First-principles data

At the HSEsol level, IrYGe2 (Cmcm) shows an atomic volume of 18.9 A^3/atom.
According to SCAN, aluminium monosulfide (I4/mmm) has an atomic volume of 17.4 A^3/atom.
At the DFT (PBEsol) level, Cu2Ni2NbTi (P-3m1) shows an atomic volume of 12.7 A^3/atom.
At the MS1 level, aluminium diboride (P6/mmm) (+2% uniaxial strain along [1-100]) shows an atomic volume of 8.8 A^3/atom.
According to DFT (PBEsol), NbNi2Ag3Al2 (P3m1) has an atomic volume of 15.1 A^3/atom.
At the DFT (r2SCAN) level, In4Au3Co (P-3m1) shows an atomic volume of 21.0 A^3/atom.
According to DFT (LDA), SnTiSe2Te2 (P2/m) has an atomic volume of 25.6 A^3/atom.
At the DFT (r2SCAN) level, CuFeNb3 (Fmmm) (-2.25% biaxial strain in the (001) plane) shows an atomic volume of 15.6 A^3/atom.